{"formula": "tetragonal AlPSe4", "sg": "I-4, #82", "xc": "r²SCAN", "volumetric mass density [g/cc]": 3.86, "decomposition energy (negative if stable) [meV atom⁻¹]": 14, "cohesive energy per atom [eV/atom]": 3.33}
{"formula": "monoclinic Cl6Ge3Te2", "sg": "P2_1/c, #14", "xc": "r2SCAN+rVV10", "volumetric mass density [g/cc]": 3.18, "decomposition energy (negative if stable) [meV atom⁻¹]": 48, "cohesive energy per atom [eV/atom]": 3.04}
{"formula": "rhombohedral rubidium yttrium bismuth telluride RbY4BiTe4", "sg": "R3m, #160", "xc": "r2SCAN+rVV10", "volumetric mass density [g/cc]": 5.95, "decomposition energy (negative if stable) [meV atom⁻¹]": 16, "cohesive energy per atom [eV/atom]": 4.59, "DOS at EF [per eV per atom]": 0.35}
{"formula": "Tl2SnTeS2", "sg": "Cmcm", "xc": "r2SCAN+rVV10", "volumetric mass density [g/cc]": 6.67, "decomposition energy (negative if stable) [meV atom⁻¹]": 24, "cohesive energy per atom [eV/atom]": 3.23}
{"formula": "orthorhombic sodium cobalt palladium oxide NaCoPdO4", "sg": "Imma, #74", "xc": "r²SCAN", "volumetric mass density [g/cc]": 5.45, "decomposition energy (negative if stable) [meV atom⁻¹]": 14, "cohesive energy per atom [eV/atom]": 4.18}
{"formula": "Li2Be2AsP", "sg": "P4/nmm", "xc": "r²SCAN", "volumetric mass density [g/cc]": 2.78, "decomposition energy (negative if stable) [meV atom⁻¹]": 5, "cohesive energy per atom [eV/atom]": 3.45}
{"formula": "MgNiP2O7", "sg": "P1", "xc": "r2SCAN+U", "volumetric mass density [g/cc]": 3.65, "decomposition energy (negative if stable) [meV atom⁻¹]": 20}
{"formula": "cubic barium aluminum tantalum oxide Ba2AlTaO6", "sg": "Fm-3m, #225", "xc": "r²SCAN", "volumetric mass density [g/cc]": 7.58, "decomposition energy (negative if stable) [meV atom⁻¹]": 0, "cohesive energy per atom [eV/atom]": 6.57}
{"formula": "chalcopyrite CdGeP2", "sg": "I-42d, #122", "xc": "r²SCAN", "volumetric mass density [g/cc]": 4.57, "decomposition energy (negative if stable) [meV atom⁻¹]": -18, "cohesive energy per atom [eV/atom]": 3.10, "expt.": "density 4.48 g/cm³ (chalcopyrite)"}
{"formula": "β-GeS2", "sg": "P2_1/c, #14", "xc": "r2SCAN+rVV10", "volumetric mass density [g/cc]": 2.93, "decomposition energy (negative if stable) [meV atom⁻¹]": 8, "cohesive energy per atom [eV/atom]": 3.80, "expt.": "density 2.89 g/cm³ (high-temperature form, single crystal, measured density); GeS2 (phase not stated): cohesive energy 3.63 eV per atom (heats of formation)"}
{"formula": "cubic CN7Ti8", "sg": "Fm-3m, #225", "xc": "r²SCAN", "volumetric mass density [g/cc]": 5.36, "decomposition energy (negative if stable) [meV atom⁻¹]": 1, "cohesive energy per atom [eV/atom]": 6.75, "DOS at EF [per eV per atom]": 0.38}
{"formula": "orthorhombic potassium barium beryllium iodide K2BaBeI6", "sg": "Cmc2_1, #36", "xc": "r²SCAN", "volumetric mass density [g/cc]": 3.68, "decomposition energy (negative if stable) [meV atom⁻¹]": 24, "cohesive energy per atom [eV/atom]": 3.00}
{"formula": "rhombohedral ordered Cu3Sn0.5Si0.5Ta3O11", "sg": "R-3, #148", "xc": "r2SCAN+U", "volumetric mass density [g/cc]": 8.05, "decomposition energy (negative if stable) [meV atom⁻¹]": 42}
{"formula": "monoclinic Bi3LaNb2O11PbTe", "sg": "P2_1/m, #11", "xc": "r²SCAN", "volumetric mass density [g/cc]": 8.01, "decomposition energy (negative if stable) [meV atom⁻¹]": 13, "cohesive energy per atom [eV/atom]": 5.35, "DOS at EF [per eV per atom]": 0.07}
{"formula": "M-type O4TaY", "xc": "r²SCAN", "volumetric mass density [g/cc]": 7.54, "decomposition energy (negative if stable) [meV atom⁻¹]": -62, "cohesive energy per atom [eV/atom]": 7.47, "expt.": "O4TaY (phase not stated): density 7.5 g/cm³ (Nb-activated phosphor)"}
{"formula": "CsRb2Ag2GaS4", "sg": "P21/c", "xc": "r2SCAN+rVV10", "volumetric mass density [g/cc]": 3.89, "decomposition energy (negative if stable) [meV atom⁻¹]": 30, "cohesive energy per atom [eV/atom]": 3.38}
{"formula": "rhombohedral nickel beryllium phosphide Ni4Be4P", "sg": "R3m, #160", "xc": "GGA-PBEsol", "volumetric mass density [g/cc]": 5.87, "DOS at EF [per eV per atom]": 0.38}
{"formula": "trigonal AgLaMn2O9Sr3", "sg": "P321, #150", "xc": "r2SCAN+U", "volumetric mass density [g/cc]": 5.98, "decomposition energy (negative if stable) [meV atom⁻¹]": 29}
{"formula": "TlSn2Br5", "sg": "I4/mcm", "xc": "r2SCAN+rVV10", "volumetric mass density [g/cc]": 5.70, "decomposition energy (negative if stable) [meV atom⁻¹]": -17, "cohesive energy per atom [eV/atom]": 2.97}
{"formula": "triclinic cesium lanthanum indium iodide CsLaIn4I8", "sg": "P1, #1", "xc": "r2SCAN+rVV10", "volumetric mass density [g/cc]": 5.14, "decomposition energy (negative if stable) [meV atom⁻¹]": 39, "cohesive energy per atom [eV/atom]": 2.97}
{"formula": "tetragonal Hg2IP", "sg": "I-42d, #122", "xc": "GGA-PBEsol", "volumetric mass density [g/cc]": 7.34, "decomposition energy (negative if stable) [meV atom⁻¹]": 45}
{"formula": "monoclinic GeIrSe", "sg": "P2_1/c, #14", "xc": "r2SCAN+rVV10", "volumetric mass density [g/cc]": 10.67, "decomposition energy (negative if stable) [meV atom⁻¹]": 65, "cohesive energy per atom [eV/atom]": 5.23}
{"formula": "rhombohedral lanthanum yttrium nickel telluride LaY3NiTe4", "sg": "R3m, #160", "xc": "r²SCAN", "volumetric mass density [g/cc]": 6.47, "decomposition energy (negative if stable) [meV atom⁻¹]": 154, "cohesive energy per atom [eV/atom]": 4.67, "DOS at EF [per eV per atom]": 0.58}
{"formula": "tetragonal nickel beryllium germanide Ni11BeGe4", "sg": "I4_1/amd, #141", "xc": "r²SCAN", "volumetric mass density [g/cc]": 8.98, "decomposition energy (negative if stable) [meV atom⁻¹]": 33, "cohesive energy per atom [eV/atom]": 4.64, "DOS at EF [per eV per atom]": 0.43}